1. monoclinic TlNbO$_4$ (thallium niobium oxide) (P2/c): hybrid DFT (HSE06) calculated E$_g$ (direct) 3.68 eV
2. NaLiZnTe2 (P3m1): G0W0 from r2SCAN (with r2SCAN's spin-orbit coupling added) calculated G0W0+SOC direct band gap 2.18 eV, calculated G0W0+SOC direct–fundamental gap difference 0.00 eV
3. hexagonal Ce-Mg-Ga compound CeMgGa (P$\bar{6}$2m): DFT (r2SCAN) (remark: the magnetic order is undecided) maximum local moment m$_{max}$ 1.04 μB, volume magnetization μ$_{0M}$ 0.00 T, abs(P(E$_F$)) 0.00 %
4. Sc2(SeO3)2(SeO4) (P21/c): r2SCAN+rVV10 net magnetic moment μ 0.00 μ_B/atom
5. GaGe2Sb (I-42d), (001) surface: r2SCAN+rVV10 E$_{surf}$ 0.85 J/m²
6. beta-AuTi$_3$(310) surface: DFT-PBEsol E$_{surf}$ 2.37 J/m²
7. cubic Ti-Nb-Zn compound Ti$_2$NbZn(310) surface (F$\bar{4}$3m): DFT (r2SCAN) workfunction 3.66 eV
8. MgAl2SnN4 (I-42m), (110) surface: DFT (r2SCAN) E$_{surf}$ 2.09 J/m²
9. orthorhombic Na$_3$VO$_4$ (sodium vanadium oxide) (Pmn2$_1$), non-spin-polarized: r2SCAN+U+rVV10 heat of formation -2.26 eV per atom [measured: Na3VO4 (phase not stated): formation enthalpy = -1756 kJ/mol (hexagonal)]
10. monoclinic Mo$_4$BaSb$_2$O$_{16}$ (C2/c): r2SCAN+rVV10 bulk elastic modulus 34 GPa
11. monoclinic In$_2$MgGeN$_4$ (Pc): derived from r2SCAN and from the RPA on formation and cohesion (on r2SCAN's orbitals) ΔE$_f$(RPA) − ΔE$_f$(DFT) 0.035 eV per atom
12. orthorhombic Lu-Pt compound LuPt (Pnma): DFT (r2SCAN) cell volume per atom 20.8 Å³/atom
13. monoclinic NiCu$_2$SiO$_5$ (C2/c): r2SCAN+U shear modulus μ 42 GPa, modulus of elasticity 112 GPa
14. rhombohedral SrIrF$_6$ (strontium iridium fluoride) (R$\bar{3}$): derived from the RPA on formation and cohesion (on r2SCAN's orbitals) random-phase approximation (RPA) formation energy E$_f$ normalized per F atom -3.29 eV
15. Sc3Ir4Zn (P4/mmm): DFT (r2SCAN) bulk elastic modulus 190 GPa
16. β-SnB$_4$O$_7$: DFT (r2SCAN) heat of formation -2.37 eV per atom
17. tetragonal Zr-Pt compound ZrPt$_8$ (I4/mmm): DFT (r2SCAN) cell volume per atom 15.7 Å³/atom
18. tetragonal Mn-Co compound MnCo$_8$(211) surface (I4/mmm): DFT (r2SCAN) E$_{surf}$ 2.58 J/m²
19. monoclinic SrCa$_3$Hf$_4$O$_{12}$ (strontium calcium hafnium oxide) (Pm), (010) slab: DFT (r2SCAN) E$_{surf}$ 1.32 J/m²
20. Cu3AsTe4 (I-42m), (102) surface: DFT (r2SCAN) E$_{surf}$ 0.30 J/m²
21. Co3Ru (P-6m2): DFT (r2SCAN) cell volume per atom 11.6 Å³/atom
22. rhombohedral Y$_4$CoTe (yttrium cobalt telluride) (R3m), double counting: fixed, bands: r2scan, kelvin: 600: r2SCAN+DMFT at 600 K with a fixed double counting magnetic-ion contribution to the states at the poorer edge of the DMFT gap (0 if there is no gap or a wide band sets it) 0.00 %
23. Be2SeS (P-4m2): DFT (r2SCAN) bulk elastic modulus 88 GPa
24. tetragonal Nd-Th compound NdTh$_8$(301) surface (I4/mmm): DFT (r2SCAN) E$_{surf}$ 1.04 J/m²